- CdTe (space group Pmmn), Al substituting for Cd (site 2 of 2), 1 in 12: HSE06 theoretical largest gap near EF 1.376 eV, theoretical highest occupied to lowest unoccupied eigenvalue gap 0.000 eV [expt.: undoped CdTe (zinc blende, F-43m): band gap 1.5 eV]
- MgY8S4 (space group I4/m), (101) surface, 3.7 Å film: SOGGA theoretical bandgap 0.00 eV
- MoP2 (space group Cmc21), Zr substituting for Mo, 1 in 12: PBEsol substitutional energy -0.23 eV
- WTiC2 (space group Pmm2), Zr(Ti) defect, 1 out of 8: PBEsol DOS within ~0.4 eV of EF 0.732 states/eV per atom
- dinickel germanide (space group P6_3/mmc), Al(Ni) defect (14-fold site), x_Al = 8.33%: HSE06 DOS within ~0.4 eV of EF 0.295 states/eV per atom
- RaSnF6 (space group R-3), Li(i)^× defect, 24-atom simulation cell, with respect to the elemental phases: r²SCAN+D3(BJ) formation energy -0.50 eV
- MgCd3STe3 (space group R3m), (11-20) surface, 6.7 Å film: PBEsol theoretical minimum direct energy gap 1.710 eV
- Ti5Ru6As (space group Immm): PBEsol lowest zone-center optical phonon frequency (negative if imaginary) 135.9 1/cm
- BaPdO3 (space group C2/m), (100) surface, 4.9 Å film: HSE06 surface energy 0.52 J/m^2
- Zr4NbN4 (space group I4/m): HSE06 DOS within ~0.2 eV of EF 0.248 states/eV per atom
- sillimanite (Al2SiO5) (space group Pnma), As substituting for Si, 1 in 4: r²SCAN+D3(BJ)-ATM total spin magnetic moment of the cell 1 μ_B, largest atomic spin magnetic moment 0.211 μ_B
- MgZrRhIn (space group F-43m), Hf(Zr) defect, 1 out of 16: r2SCAN length of lattice vector a 6.598 Å, average distance from the dopant site to its 8 nearest neighbors 2.843 Å, relative change in volume per atom -0.084 %
- (110)-oriented Ta5Pt surface (space group C2/m), 12.7-Å-thick slab: HSE06 (remark: doubtful: it includes the strain energy of another functional's geometry) surface energy 2.98 J/m^2
- Cd4HgS2TeSe2 (space group Cm): M06-SX theoretical bandgap 1.04 eV
- CsCl-type RhIn (space group Pm-3m), Cd substituting for In, 1 in 16: MS-PBEl DOS within ~0.4 eV of EF 0.465 states/eV per atom
- Mo6PtAg (space group Pm-3), Ni(Pt) defect, 1 out of 4: r2SCAN DOS within ~0.4 eV of EF 0.897 states/eV per atom
- PbSnSe2 (space group R-3m), Cl(Se) defect (next to 6 Pb), 1 out of 16: PBEsol substitutional energy -0.22 eV
- (001)-oriented BaAg4As2 surface (space group P4_2/mnm), 6.4-Å-thick slab: r2SCAN mean nearest-neighbour distance 2.703 Å, film thickness (nucleus to nucleus) 4.806 Å, shortest interatomic distance 2.608 Å
- Ca2Mg2Cu, (11-20)-cut slab, thickness: approx. 8 Å, indexing: ordered cell, substitution: Ba for outermost Ca: r2SCAN workfunction 2.61 eV
- Fe2Pd8Au, (001)-cut slab, thickness: approx. 12 Å, indexing: ordered cell: r2SCAN DOS within ~0.2 eV of EF 0.594 states/eV per atom, spin polarisation in the vicinity of the Fermi level -50.21 %, largest atomic spin magnetic moment 3.623 μ_B
- Ti6In2N (space group P4/mmm), Sn(In) defect, 1 out of 8: r²SCAN+SOC DOS within ~0.4 eV of EF 1.091 states/eV per atom
- TaW (space group Fd-3m): r²SCAN+rVV10 DOS within ~0.2 eV of EF 0.704 states/eV per atom, average electron speed at the Fermi level 6.861 10⁵ m/s
- RbKMgCl4 (space group I4mm), Bi(Mg) defect, 1 out of 5: DD-RSH-CAM theoretical highest occupied to lowest unoccupied eigenvalue gap 3.849 eV, total spin magnetic moment of the cell 1 μ_B, largest atomic spin magnetic moment 0.394 μ_B
- LaY5Ta2O14 (space group C2/m), distant pair: PBEsol energy of the pair relative to the two isolated defects -0.026 eV